α-cristobalite SiO2(101) surface with 4.9 single silanol groups per nm², C atom (in C13H17HfO4; bonded to H, 2 C and Hf; C-C 1.41 to 1.42 Å, C-Hf 2.53 Å; one of 4 alike) of the adsorbed product of the step O-Hf(MeCp)2(OMe)* + O3 → O-Hf(MeCp)(OMe)(MeCpO3)* (earlier: Hf(MeCp)2Me(OMe) binds at O-H and loses Me as CH4), coverage 0.61 per nm² / r²SCAN ΔSCF on r²SCAN+rVV10 geometries (remark: not checked against measurements; the product may have lower forms) / core-level C 1s binding-energy shift (relative to C bonded to H, 2 C and Hf in gaseous Hf(MeCp)2Me(OMe), 1.42, 1.42 and 2.50 Å from its heavy neighbours) 0.54 eV / initial-state part of the C 1s shift (relative to C bonded to H, 2 C and Hf in gaseous Hf(MeCp)2Me(OMe), 1.42, 1.42 and 2.50 Å from its heavy neighbours) 1.04 eV / final-state (screening) part of the C 1s shift (relative to C bonded to H, 2 C and Hf in gaseous Hf(MeCp)2Me(OMe), 1.42, 1.42 and 2.50 Å from its heavy neighbours) -0.50 eV